According to HSE06 + SOC, hole transport in pseudocubic Si3P4 in P-43m, #215 has a maximum PF/τ at 300 K of 47 ×10¹⁰ W/(m K² s), a maximum PF/τ at 600 K of 120 ×10¹⁰ W/(m K² s) and a maximum PF/τ at 900 K of 190 ×10¹⁰ W/(m K² s). According to r2SCAN+U, Na14Mn2O9 in P-3 (at 300 K) has a frequency below which phonons contribute 50% of κ_L in 100 nm grains of 68 1/cm and a frequency below which phonons contribute 90% of κ_L in 100 nm grains of 176 1/cm. According to r2SCAN+U, tavorite-type basic ferric sulfate in C2/c, #15 has an energy above the convex hull of 0.0 meV/atom and a calculated density of 3.29 g/cm3. According to r²SCAN, Cu2ZnSiSe2S2 in C2, #5 (calculated at 600 K) has a lattice thermal conductivity along the a axis within a single 100 nm grain of 1.4 W/(m·K), a lattice thermal conductivity along the b axis within a single 100 nm grain of 1.5 W/(m·K) and a κ_L along c in a single 100 nm grain of 1.5 W/(m·K).